Calculated properties

The (110) surface plane of CoCu$_3$ (Pmmm, No. 47) (6.1 Å film) was studied in GGA-PBEsol, where its workfunction equals 4.96 eV. Within GGA-PBE, HfTiC$_2$ (R$\bar{3}$m, No. 166) is found to have a lattice parameter a of 3.189 Å and a cell parameter along the c axis of 15.54 Å. Within GGA-PBE, a nickel atom occupying a palladium lattice site in FePd (R$\bar{3}$m, No. 166) (6.25% Ni) is found to have a density of states N(E) averaged over approximately E$_F$ ± 0.4 eV of 0.932 states/eV per atom, a DOS spin polarization near E$_F$ of -64.03 %, a cell spin magnetic moment of 51.15 μB and a largest on-site spin moment of 2.885 μB. Sb$_4$Se$_3$S$_3$ (Cm, No. 8) was studied in PBEsol+D3, where its V/N equals 24.6 Å³/atom.